At the DFT-LDA level, AuAlS₂ [Pccm] (remark: doubtful: it relaxed to a cell whose proportions differ from the given one's by over 8%) shows a volume of 20 Å3/atom.
At the BEEF-vdW level, Pb₃ZnSeTe₃ [Pm] shows a volume of 37 Å3/atom.